crystal	system	method	remark	result
α-cristobalite SiO2(101) with 4.9 single silanols per nm²	N atom (in C4H12N2Sn; bonded to 2 C and Sn) of the adsorbed product of the step O-Sn(NMe2)3* + H → O-Sn(NMe2)2* + HNMe2 (earlier: Sn(NMe2)4 binds at O-H and loses NMe2 as HNMe2), coverage 0.61 per nm²	HSE06 ΔSCF on r2SCAN+rVV10 geometries	its lab check passed, but had no case like this; the product may have lower forms; about the mean of a spin-split line	core-level N 1s binding energy (from the vacuum level of the adsorbate-free surface, calibrated to one measured line) 403.57 eV
β-Si3N4(0001) with 6.0 NH2 and 6.0 NH per nm²	surface N atom (bonded to 3 H and Si; donating an H bond to Br, donating an H bond to N; level with the adsorbate-free surface's top heavy atom) beside reacted HBr (split into Br (with no bond to the surface) and H (on N)), coverage 0.67 per nm²	PBEsol ΔSCF on r2SCAN+rVV10 geometries	its lab check passed, but had no case like this; other products may be lower	core-level N 1s binding energy (from the vacuum level of the adsorbate-free surface, calibrated to one measured line) 403.86 eV; core-level N 1s binding-energy shift (relative to the substrate's own line) 3.31 eV